{"formula": "amorphous SiO2 with a surface OH density of 4.1 nm⁻²", "case": "Hf atom (in C8H20HfN2; bonded to 2 N, and to 2 O of the surface) of the adsorbed product of the step O-H* + O-Hf(NEt2)3* → (O)2Hf(NEt2)2* + HNEt2 (earlier: Hf(NEt2)4 binds at O-H and loses NEt2 as HNEt2), adsorbed at an areal density of 0.69/nm²", "xc": "r²SCAN+rVV10", "remark": "one small patch, and a learned potential made the glass; the surface is metastable, as it has a lower form; the product may have lower forms", "smallest bonded Hf–N distance [Å]": 2.00, "length of the longest hafnium–nitrogen bond [Å]": 2.01, "shortest Hf–O bond length to the surface [Å]": 1.96, "maximum Hf–O bond distance to the substrate [Å]": 1.98, "perpendicular height above the outermost heavy atom of the adsorbate-free substrate [Å]": 0.7}
{"formula": "monoclinic HfO2(-111) fluorinated to 18.3 F atoms/nm²", "case": "Hf atom (bonded to 4 N, and to 2 F of the surface) of intact adsorbed Hf(NMe2)4, adsorbed at an areal density of 0.76/nm²", "xc": "r²SCAN+rVV10", "remark": "the surface is metastable, as it has a lower form; a bond of the surface opens", "smallest bonded Hf–N distance [Å]": 1.99, "length of the longest hafnium–nitrogen bond [Å]": 2.35, "shortest Hf–F bond length to the surface [Å]": 2.15, "maximum Hf–F bond distance to the substrate [Å]": 2.49, "perpendicular height above the outermost heavy atom of the adsorbate-free substrate [Å]": 1.6}